compound, case, theory, remark, quadrupole coupling C_Q of ¹⁷O [MHz], field-gradient asymmetry η
a-InGaZnO₄ at a low density of 5.24 g/cm³, "O atom (bonded to 2 Ga and 1 Zn; 2.99 Å from the defect) at an O vacancy holding two H (charge +2; as one H on metal and a hydroxyl; the missing O was bonded to 2 In and 2 Zn; nearest metals In at 2.0 Å, In at 2.2 Å, Zn at 2.2 Å, Zn at 2.3 Å and Ga at 3.4 Å)", r2SCAN, such values missed their lab check; a learned potential made the glass, 4.05, 0.78